Calculated properties

We ran r2SCAN+U on CaCoF6 (space group R-3) (at 300 K) and found that its third-order force as a percentage of the second-order force for classical thermal displacements is 17, its Γ_4ph as a percentage of Γ_total for heat-carrying phonons is 31 and its 100 × κC/(κP + κC) is 21.
We ran r2SCAN + spin-orbit coupling on conduction electrons in wurtzite-derived Mg2SbN3 (space group Cmc2_1) and found that its Seebeck coefficient S at T = 900 K and doping concentration 1e+18 cm⁻³ is -456 μV K⁻¹, its Seebeck coefficient S at T = 900 K and doping concentration 1e+19 cm⁻³ is -263 μV K⁻¹ and its Seebeck coefficient S at T = 900 K and doping concentration 1e+20 cm⁻³ is -103 μV K⁻¹.
We ran r2SCAN + spin-orbit coupling on conduction electrons in Zn2InO2(PO4) (space group C2/c) and found that its Seebeck coefficient S at T = 600 K and doping concentration 1e+18 cm⁻³ is -447 μV K⁻¹, its Seebeck coefficient S at T = 600 K and doping concentration 1e+19 cm⁻³ is -253 μV K⁻¹ and its Seebeck coefficient S at T = 600 K and doping concentration 1e+20 cm⁻³ is -93 μV K⁻¹.
We ran r2SCAN and HSE06 on Sr3IrO6 (space group R-3) and found that its static dielectric constant is 12.
When BiScIn2O6 (space group R3) is calculated with r2SCAN meta-GGA, the ion-clamped dielectric constant is 5.07, the ionic permittivity is 19.7, the index of refraction (n) is 2.25, the linear birefringence is 0.068, the reflectance R (hν < Eg) is 0.148 and the electronic polarisability is 18.3 Å³ per formula unit.
When Ba2Nb5O9 (space group P4/mmm) is calculated with r2SCAN meta-GGA, the resistivity at 300 K with current parallel to a is 17 uOhm cm and the c-axis resistivity at 300 K is 110 uOhm cm.
When conduction electrons in TlPt2S3 (space group P-3m1) is calculated with r2SCAN + spin-orbit coupling (remark: The undoped crystal's own electrons and holes change the coefficient by 10 μV/K or more up to 10¹⁸ per cm³ at 900 K, and the second set's often at heavier doping and lower temperature too. Those values hang on the gap, and on giving electrons and holes the same relaxation time. r2SCAN usually makes a gap too narrow. HSE06 gives these bands a gap of 1.51 eV), the Seebeck coefficient S at T = 300 K and doping concentration 1e+18 cm⁻³ is -600 μV K⁻¹, the Seebeck coefficient S at T = 300 K and doping concentration 1e+19 cm⁻³ is -403 μV K⁻¹, the Seebeck coefficient S at T = 300 K and doping concentration 1e+20 cm⁻³ is -216 μV K⁻¹ and the Seebeck coefficient S at T = 300 K and doping concentration 1e+21 cm⁻³ is -72 μV K⁻¹.
When ScCoC2 (space group P4/nmm) is calculated with r2SCAN meta-GGA, the √⟨u_c²⟩ of Sc at 298 K is 0.062 Å, the rms displacement of Sc perpendicular to c at 298 K is 0.062 Å, the √⟨u_c²⟩ of Co at 298 K is 0.060 Å, the rms displacement of Co perpendicular to c at 298 K is 0.057 Å, the √⟨u_c²⟩ of C at 298 K is 0.060 Å and the rms displacement of C perpendicular to c at 298 K is 0.068 Å.